DFT results

Task: estimate the DFT-PBEsol result for URuGa (P-62m) (under uniaxial strain of +0.75% in the [0001] direction).
Answer: electronic DOS in a window of about ±0.2 eV centered on the Fermi energy 1.791 states/eV per atom, spin polarization P close to the Fermi level 51.33 %, largest local spin magnetic moment μ<sub>spin</sub> 1.297 μ_B, energy difference ΔE with respect to the unstrained lattice 0.179 meV per atom and uniaxial stress (+ tensile, − compressive) 0.814 GPa

Task: estimate the DFT-HSE06 result for Mn<sub>4</sub>Rh<sub>4</sub>Ir<sub>3</sub>RuSi<sub>4</sub> (P-43m).
Answer: magnetic moment 1.20 μB per atom

Task: estimate the r²SCAN+rVV10 result for HfCr<sub>3</sub>Al<sub>2</sub>C<sub>2</sub> (P3m1).
Answer: calculated energy gap 0.00 eV

Q: What does DFT-r2SCAN give for PbCdF<sub>4</sub> (P4/mmm) (external pressure of 10 GPa)?
A: The CBM effective mass is 0.46 m₀.

Q: What does BEEF-vdW give for ScMnCl<sub>5</sub> (C2/c) (++−− spin pattern)?
A: The magnetic moment is 0.00 μB per atom.

Task: estimate the DFT-HSE06 result for HfCu<sub>4</sub>Cd (F-43m).
Answer: cell volume per atom 14.5 Å^3/atom

Task: estimate the DFT-PBEsol result for CoNi<sub>5</sub> (P-62m) (biaxially strained by -1% in the (0001) plane).
Answer: magnetic moment 0.81 μB per atom

Q: What does PET-OMat-S (machine-learned potential) give for KYCoCl6 (P312)?
A: The stiffness matrix element C44 is 5.95 GPa, the Hill-averaged Poisson ratio is 0.306, the v<sub>L</sub> (polycrystal) is 3.216 km/s, the polycrystalline shear wave velocity is 1.700 km/s and the Debye temperature from elastic constants is 182.4 K.

Q: What does r²SCAN+SOC give for HfRh<sub>4</sub>In<sub>2</sub>Si (P4/mmm) (biaxially strained by +1% in the (001) plane)?
A: The electronic DOS in a window of about ±0.2 eV centered on the Fermi energy is 0.497 states/eV per atom, the energy difference ΔE with respect to the unstrained lattice is 1.794 meV per atom and the half-trace of the in-plane stress tensor (compression negative) is 1.786 GPa.

Q: What does PET-OMat-S (machine-learned potential) give for TiScO3 (Pm-3m)?
A: The v<sub>L</sub> (polycrystal) is 8.029 km/s, the polycrystalline shear wave velocity is 3.634 km/s and the Debye temperature from elastic constants is 541.9 K.

Task: estimate the DFT (LDA) result for vanadium (V) (Im-3m) (under uniaxial strain of +0.75% in the [111] direction).
Answer: electronic DOS in a window of about ±0.2 eV centered on the Fermi energy 1.713 states/eV per atom, average electron speed at the Fermi level 4.149 10⁵ m/s, energy difference ΔE with respect to the unstrained lattice 0.061 meV per atom and uniaxial stress (+ tensile, − compressive) 0.338 GPa

Q: What does MACE-MPA-0 (machine-learned potential) give for Pd<sub>3</sub>Ni<sub>4</sub> (Immm)?
A: The ΔH<sub>f</sub> is 0.04 eV per atom.

Task: estimate the DD-RSH-CAM result for BaCdO2 (P3121).
Answer: calculated minimum direct energy gap 3.968 eV

Q: What does DFT-PBEsol give for CsTlMnCl4Br2 (I-4m2)?
A: The cell volume per atom is 27.6 Å^3/atom.

Task: estimate the DFT-PBEsol result for LaLuGeN2O2 (P3m1).
Answer: cell volume per atom 16.2 Å^3/atom

Q: What does DFT-r2SCAN give for MgPdO3 (P63/mmc)?
A: The harmonic average of the effective mass of holes over crystal directions is 2.142 m₀.